First-principles data

## NaGaSnP2 [P63mc]
HSE06 hybrid DFT results
net magnetic moment μ: 0.00 μB/atom

## orthorhombic samarium iridium oxide Sm3IrO7 [P212121]
r2SCAN meta-GGA results
remark: 4f moments left out
net magnetic moment μ: 0.00 μB/atom

## rhombohedral Sb3AsO6 [R-3m]
r2SCAN+rVV10 results
net magnetic moment μ: 0.00 μB/atom

## rhombohedral barium ytterbium aluminum oxide Ba2YbAl2O6 [R-3m]
r2SCAN meta-GGA results
remark: the magnetic order is undecided
net magnetic moment μ: 0.00 μB/atom